Sc2Ge2S5 [P-3m1], sheet, 2 layers
functional: DFT (LDA)
electron affinity: 5.35 eV

alpha-cristobalite germanium(IV) oxide (001) [P41212, #92], 12.6 Å film
functional: HSE06@PBE
electron affinity: 5.34 eV